Within r²SCAN, RbCO3 in R-3c (-3.6% biaxial strain in the (11-20) plane) is found to have a ΔE vs. the undeformed cell of 3.447 meV atom⁻¹ and an average of the two in-plane principal stresses (tension taken as positive) of -0.781 GPa.
Within SevenNet-l3i5 (machine-learned potential), MgSe2Te3Zn4 in I-4m2 (+1.2% uniaxial strain along [001]) is found to have a ΔE vs. the undeformed cell of 0.360 meV atom⁻¹ and an applied uniaxial stress (σ > 0 for tension) of 0.354 GPa.
Within DFT-LDA, Ba2LaO6Ta in C2/m (-1% biaxial strain in the (001) plane) is found to have a ΔE vs. the undeformed cell of 1.892 meV atom⁻¹ and an average of the two in-plane principal stresses (tension taken as positive) of -1.805 GPa.
Within PET-MAD-S 1.6 (machine-learned potential), ordered AlAs0.5Sb0.5 in P3m1 (-3.6% biaxial strain in the (10-10) plane) is found to have a ΔE vs. the undeformed cell of 26.72 meV atom⁻¹ and an average of the two in-plane principal stresses (tension taken as positive) of -4.716 GPa.
ordered Mg0.75Zn0.25O in P-6m2 (-0.75% biaxial strain in the (0001) plane) was studied in DFT-LDA, where its ΔE vs. the undeformed cell equals 1.137 meV atom⁻¹ and its average of the two in-plane principal stresses (tension taken as positive) equals -2.260 GPa.
AgLa2Rh2 in P2/m (+2.4% biaxial strain in the (001) plane, other dimensions held) was studied in PET-MAD-S 1.6 (machine-learned potential), where its ΔE vs. the undeformed cell equals 13.25 meV atom⁻¹ and its average of the two in-plane principal stresses (tension taken as positive) equals 3.596 GPa.
ordered Si0.5Ge0.5 in Fmmm (-1.5% biaxial strain in the (001) plane, other dimensions held) was studied in PET-OMAD-S (machine-learned potential), where its ΔE vs. the undeformed cell equals 5.553 meV atom⁻¹ and its average of the two in-plane principal stresses (tension taken as positive) equals -2.723 GPa.
Within MACE-MPA-0 (machine-learned potential), Cd3S4SeZn2 in R3m (-1.5% uniaxial strain along [11-20], other dimensions held) is found to have a ΔE vs. the undeformed cell of 1.366 meV atom⁻¹ and an applied uniaxial stress (σ > 0 for tension) of -1.205 GPa.
CsO in Cmce (+2.25% uniaxial strain along [010], other dimensions held) was studied in DFT-LDA, where its ΔE vs. the undeformed cell equals 1.537 meV atom⁻¹ and its applied uniaxial stress (σ > 0 for tension) equals 1.088 GPa.
Within r²SCAN, As2Ga6InP5 in R3m (-1.5% uniaxial strain along [11-20]) is found to have a ΔE vs. the undeformed cell of 2.023 meV atom⁻¹ and an applied uniaxial stress (σ > 0 for tension) of -2.008 GPa.
Within r²SCAN, Ag2Rb2SeTe in P-6m2 (-2% biaxial strain in the (10-10) plane) is found to have a ΔE vs. the undeformed cell of 4.112 meV atom⁻¹ and an average of the two in-plane principal stresses (tension taken as positive) of -1.056 GPa.
zincblende MgTe (+0.8% biaxial strain in the (001) plane) was studied in GGA-PBEsol, where its ΔE vs. the undeformed cell equals 0.437 meV atom⁻¹ and its average of the two in-plane principal stresses (tension taken as positive) equals 0.260 GPa.
SSe2Sr3 in P-3m1 (+0.5% uniaxial strain along [1-100]) was studied in LAK, where its ΔE vs. the undeformed cell equals 0.118 meV atom⁻¹ and its applied uniaxial stress (σ > 0 for tension) equals 0.359 GPa.
Pb2S3Tl2 in C2/m (+2% biaxial strain in the (001) plane) was studied in vdW-DF-cx, where its ΔE vs. the undeformed cell equals 4.325 meV atom⁻¹ and its average of the two in-plane principal stresses (tension taken as positive) equals 1.230 GPa.
wurtsalt N2ZnZr in P3m1 (+1.5% biaxial strain in the (0001) plane) was studied in SCAN, where its ΔE vs. the undeformed cell equals 7.514 meV atom⁻¹ and its average of the two in-plane principal stresses (tension taken as positive) equals 6.515 GPa.
Within MS0, Cu2O in Pn-3m (-3% uniaxial strain along [110]) is found to have a ΔE vs. the undeformed cell of 1.475 meV atom⁻¹ and an applied uniaxial stress (σ > 0 for tension) of -0.734 GPa.
rock-salt PbSe in Fm-3m (+1.2% biaxial strain in the (110) plane) was studied in r²SCAN, where its ΔE vs. the undeformed cell equals 2.498 meV atom⁻¹ and its average of the two in-plane principal stresses (tension taken as positive) equals 1.113 GPa.
BN in P-6m2 (-4.5% uniaxial strain along [1-100], other dimensions held) was studied in r2SCAN+rVV10, where its ΔE vs. the undeformed cell equals 55.40 meV atom⁻¹ and its applied uniaxial stress (σ > 0 for tension) equals -46.27 GPa.
Within GGA-PBEsol, Ga2InP3 in I-4m2 (-2.4% biaxial strain in the (001) plane) is found to have a ΔE vs. the undeformed cell of 10.08 meV atom⁻¹ and an average of the two in-plane principal stresses (tension taken as positive) of -3.111 GPa.
Cd2MgSSeTe in Cm (+2% biaxial strain in the (001) plane) was studied in r²SCAN, where its ΔE vs. the undeformed cell equals 3.974 meV atom⁻¹ and its average of the two in-plane principal stresses (tension taken as positive) equals 1.101 GPa.
Within optB88-vdW, Ba2F6Pb in Immm (+1.6% biaxial strain in the (010) plane, other dimensions held) is found to have a ΔE vs. the undeformed cell of 4.851 meV atom⁻¹ and an average of the two in-plane principal stresses (tension taken as positive) of 2.511 GPa.
Al3Pd2Y in P6/mmm (-1.5% biaxial strain in the (10-10) plane) was studied in PET-OMat-S (machine-learned potential), where its ΔE vs. the undeformed cell equals 5.637 meV atom⁻¹ and its average of the two in-plane principal stresses (tension taken as positive) equals -3.456 GPa.
Within PET-OMat-S (machine-learned potential), MgZn4S4Se in R3m (+3% biaxial strain in the (0001) plane, other dimensions held) is found to have a ΔE vs. the undeformed cell of 16.83 meV atom⁻¹ and an average of the two in-plane principal stresses (tension taken as positive) of 3.917 GPa.
LiNbO2 in P63/mmc (+0.8% biaxial strain in the (11-20) plane) was studied in PET-OMat-S (machine-learned potential), where its ΔE vs. the undeformed cell equals 1.089 meV atom⁻¹ and its average of the two in-plane principal stresses (tension taken as positive) equals 2.161 GPa.